At the HSE06 level, substitutional O_N in the a-HfO<sub>2</sub>-based stack between TiN(111) electrodes, O excess 5.2 nm⁻² (electrode side of interface 1, 3.6 Å from the interface, 6 Ti neighbours, 8.6×10¹³ /cm²) (remark: one site in one model; run without spin; not checked against measurements) shows a formation energy at the electrode's Fermi level (against O2 molecules and N2 molecules) of -1.73 eV.